Computed values

PBE gives NbN on nitride planes Al·Al·Al·Al·Ga·Al·Al·Ga·Al·Al·Ga·Al on GaN at −0.3% strain, In in channel plane 3 (remark: planes in order from the GaN) a sheet carrier density of 18.2 10¹²/cm², an average potential barrier height of 1.42 eV, a smallest buckling amplitude among the nitride planes of 0.57 angstrom, a depth of the two-dimensional electron system (2DES) of 5.88 angstrom and an energy difference between subbands of 0.968 eV.
DFT-r2SCAN gives a Rh₂LaB₂C(110) slab in I4/mmm a specific surface energy of 1.6 J m-2.
DFT-r2SCAN predicts that delafossite ScAgO₂ in R3̄m has an E_form of -2.5 eV/atom.
DFT (LDA) gives Cu₁₁V₃Sb₂ in P4mm a net magnetic moment μ of 0.0 μB per atom.
r2SCAN+rVV10 predicts that BiNbTa₂ in I4/mmm has an atomic volume of 22 Å³/atom.
DFT-r2SCAN predicts that RhSiP in Pmn2₁ has an atomic volume of 15 Å³/atom.
DFT-r2SCAN gives a PtCaGe(210) slab in Pnma an electron work function of 3.4 eV.
r2SCAN+rVV10 predicts that AuPtBa in P6₃/mmc has an E_form of -0.7 eV/atom.
DFT-r2SCAN gives TbAuGe in P63mc an E_form of -0.9 eV/atom.
r2SCAN+rVV10 predicts that a GaKI₂(010) slab in Cmcm has a specific surface energy of 0.1 J m-2.
r2SCAN+rVV10 gives calcium peroxide in I4/mmm an atomic volume of 12 Å³/atom.
DFT-r2SCAN predicts that Cd₂Rb₁₀O₇ in P1̄ has an E_form of -1.2 eV/atom.
DFT-r2SCAN predicts that Pt₃UGe in P4mm has a maximum local magnetic moment of 2.25 Bohr magnetons, a magnetisation μ0M of 0.00 T, a magnitude of the spin polarisation of the Fermi-level density of states of 0.0 % and an energy by which FM order is favored over the best competing order of -55 meV per magnetic atom.
r2SCAN+rVV10 predicts that AcKTe₂ in R3̄m has an atomic volume of 41 Å³/atom.
rev-vdW-DF2 predicts that TaSeS in P3m1 has an atomic volume of 21 Å³/atom.
DFT-PBEsol gives AlIn₃As₄ strained by +1.1% a ΔE vs. binaries of 7.7 meV atom⁻¹.
DFT-r2SCAN gives LuNi2B2C in I4/mmm an E_form of -0.6 eV/atom.
a learned potential, on a structure that the potential relaxed and DFT didn't gives Pd₂IrSc₃Sm₃ in P6̄2m an equilibrium volume V0 from ML force field relaxation only (no DFT relaxation) of 22.75 Å³/atom, an E_f (MLIP energy and geometry, not DFT-relaxed) of -0.669 eV/atom and a MLIP energy above competing phases (MLIP-relaxed structure, no DFT relaxation) of 19 meV atom⁻¹.
DFT-r2SCAN gives ZrKSe₂ in R3̄m an atomic volume of 26 Å³/atom.
r2SCAN+rVV10 gives a Pb₂Pd(312) slab in I4/mcm an electron work function of 4.1 eV.
DFT-r2SCAN predicts that AlAcO₃ in Pnma has a net magnetic moment μ of 0.0 μB per atom.
r2SCAN+rVV10 predicts that Heusler GaVRu₂ has an atomic volume of 13 Å³/atom.
RPBE predicts that an Os₂PrB₂(111) slab in Fddd has a N adsorption energy (RPBE) of -0.87 eV.
HSE (25% exact exchange in Si, 33% in Ge) defect energies in mass action predicts that as-grown Ge:Ga (Ga concentration 10^20.06 cm⁻³, growth at 900 °C) has a log10 of the free hole concentration p in cm⁻³ of 20.06 and a log₁₀ solid solubility (cm⁻³) of 20.72.